Formula; Space group; System; Method; Remark; Result
a-Al2O3 between two Mo(110) contacts (6.2 extra O/nm²); -; "O atom (bonded to 2 Al at 1.69 to 1.72 Å with an angle of 141°; 2.5 Å from the defect's centre; 2.6 Å into the amorphous Al2O3 from the electrode's outer plane) at a Mo vacancy (0.3 Å outside the electrode's outer plane) in a stack"; LAK ΔSCF on r2SCAN geometries; "atoms' shifts narrowly missed their lab check; one small model of the interface; the stack has a lower, rebuilt form; the oxide's binding energies are probably too high"; O 1s BE (vs. E_F, calibrated to one measured line) 530.25 eV
WC; P-6m2; randomly placed S atoms on C sites, 11.8 per 100 lattice sites, or 24% of the C sites; LDA on PBEsol geometries; -; N(E_F) 0.29 states/(eV atom)
the reaction acac* → CH3C(O)CHC(CH2)O* + H* on Ru(10-15); -; acac: acetylacetonate; rev-vdW-DF2; this method missed its lab check; forward activation barrier from the adsorbed reactant 0.48 eV
gas-phase dissociation HfF(NMe2)2⁺ → Hf(NMe2)2 + F⁺; -; -; ωB97M-V//ωB97X-D3(BJ); not checked against measurements; fragmentation energy at 0 K 18.12 eV
quartz (silicon(IV) oxide); P3221; C at the O position (C_O), charge +2; r2SCAN; -; "q_Bader(Si) for one atom 1.0 Å from the defect center 3.06 e; q_Bader(O) for one atom 1.6 Å from the defect center -1.27 e; q_Bader(O) for one atom 1.8 Å from the defect center -1.58 e; q_Bader(O) for one atom 2.0 Å from the defect center -1.61 e; q_Bader(O) for one atom 2.7 Å from the defect center -1.65 e; q_Bader(Si) for one atom 2.7 Å from the defect center 3.14 e"
C adatoms on the Al-terminated (110) surface of γ-TiAl; -; 1.37 nm² cell; rev-vdW-DF2; the surface itself rearranges; "work function at an adsorbate density of 2.2 nm⁻² 4.43 eV; work function at an adsorbate density of 11.0 nm⁻² 4.27 eV; q_Bader per adsorbate (average, 11.0 nm⁻²) -2.36 e; work function at an adsorbate density of 11.7 nm⁻² 4.25 eV; q_Bader per adsorbate (average, 11.7 nm⁻²) -2.39 e"
gas-phase reaction AsMe3 + H2O → AsMe2(OH) + CH4; -; -; transition-state theory on CCSD(T)//PBE0-D3(BJ); "not checked against measurements; the barrier from the reactants' complex may be much higher"; "log10 of the pseudo-first-order rate coefficient (s⁻¹) at 200 °C under 100 Pa of the co-reactant -26.1; log10 of the pseudo-first-order rate coefficient (s⁻¹) at 300 °C under 100 Pa of the co-reactant -21.0; log10 of the pseudo-first-order rate coefficient (s⁻¹) at 400 °C under 100 Pa of the co-reactant -17.4"
gas-phase dissociation ScCl3(C2H4)⁺ (rearranged) → ScCl3 + C2H4⁺; -; -; ωB97M-V//ωB97X-D3(BJ); not checked against measurements; fragmentation energy at 0 K 0.80 eV
Ge4Se3S; P-1; B at the S position (B_S), an ordered alloy; r2SCAN+rVV10 with HSE06 band edges; -; "zero-phonon line energy E_ZPL for capture of an electron by the defect with charge -1 0.75 eV; relaxation energy for electron capture in charge state -1 0.19 eV; avg. phonon energy (e⁻ capture at q = -1) 25 meV; lower limit on the Huang–Rhys factor for electron capture by a center of charge -1 7.6; configuration-coordinate crossing-point barrier for electron capture by the -1 charge state 0.42 eV; full width at half maximum of the emission band at 300 K for electron capture at charge -1 0.24 eV"
amorphous Ga2O3; -; "O atom (bonded to 3 Ga; 3.03 Å from the defect) at an O vacancy (charge 0; the missing O was bonded to 3 Ga; nearest metals Ga at 1.6 Å, Ga at 1.6 Å, Ga at 1.9 Å, Ga at 3.4 Å and Ga at 3.5 Å)"; r2SCAN; "not checked against measurements; a learned potential made the glass; with the core hole its sign may differ"; "O 1s BE shift (initial state only) vs. mean O BE of the defect-free film 0.44 eV; ΔE_B(O 1s, initial state) with respect to the same site in the defect-free cell -0.01 eV"
amorphous phase of In-Ga-Zn-O with 4:1:1 cation stoichiometry; -; "O atom (bonded to 2 In, 1 Ga and 1 Zn; 3.23 Å from the defect) at an O vacancy (charge 0; the missing O was bonded to 1 In and 2 Ga; nearest metals Ga at 1.4 Å, In at 1.9 Å, Ga at 2.0 Å, In at 3.5 Å and In at 3.6 Å)"; LAK on r2SCAN geometries; "such values missed their lab check; a learned potential made the glass"; ¹⁷O C_Q -3.39 MHz
bare Co(0001) slab; -; Br atom (bonded to 3 Co of the surface) of reacted HBr (split into Br (on Co) and H (on Co)), coverage 1.19 per nm²; r2SCAN ΔSCF on r2SCAN+rVV10 geometries; "not checked against measurements; other products may be lower"; "Br 3d5/2 binding energy shift relative to Br bonded to H in gas-phase HBr (work function of the adsorbate-free surface added) -3.32 eV; Br 3d5/2 initial-state shift vs. H-bound Br in HBr(g), adsorbate-free surface work function added 0.65 eV; final-state effect on the Br 3d5/2 core-electron binding energy shift from Br bonded to H in gaseous HBr, with energy scales aligned by adding the adsorbate-free surface's work function -3.97 eV"
w-ZnO; -; (0001) film at +1% biaxial strain, uniform polarization reversal through the layered hexagonal structure; LDA; -; ½ΔP on switching, c-axis component 83.7 μC/cm2
elementary step IrF2* + H* → IrF* + HF* on Ir(111); -; -; r2SCAN+rVV10//rev-vdW-DF2; this method puts whole depositions too far uphill; ΔE_rxn (species adsorbed separately) -0.14 eV
Cl substituting for Cu at the coincidence interface of Al-terminated θ-CuAl2(001) with TiN(001); -; one solute atom per 0.72 nm², matched at 1:4 surface cells, rotated by 0°, TiN strained by 0.3% and 0.3%; r2SCAN; "this method missed its lab check; an idealized interface, with no sites tried inside the TiN"; "ΔW_sep per solute atom (Rice-Wang), solute on the CuAl2 fracture surface, negative for embrittlement -2.11 eV; change in Griffith work of interfacial separation due to the solute, per unit area, solute on the CuAl2 free surface after cleavage -0.47 J m-2"
reaction Mo((CH3)3CN)2(N(CH3)2)2(g) + 9 H2(g) → Mo(s) + 2 N2(g) + 12 CH4(g); -; -; ωB97M-V with measured sublimation enthalpies; this method missed its lab check; ΔH_rxn(298 K) -9.15 eV